DFT results

Janus monolayer of SnS-type Pb2SSe with the PbS half above and the PbSe half below, displacement rotated to the zigzag direction, cell fixed to the polar phase by r²SCAN+rVV10 (remark: not checked against measurements) => energy relative to the polar phase 1.48 meV per 4-atom cell
monolayer GeS (SnS type), at -2% strain along the armchair axis with the other axis held, in a form that is relaxed from a start with the two planes slid opposite ways, and the metals close together between the chalcogens, on the polar form's lattice by LDA (remark: not checked against measurements; the gap closes, so it's sensitive to the k-mesh) => energy relative to the polar phase 175.16 meV per 4-atom cell